compound, system, method, remark, shortest bond length between an H atom of the adsorbate and an Ta atom of the surface [angstrom]
"atomic H adsorbed on θ-TaN(0001), with a full layer of NH in the places of the next N", coverage 1.12 per nm², rev-vdW-DF2, an idealized termination, 1.77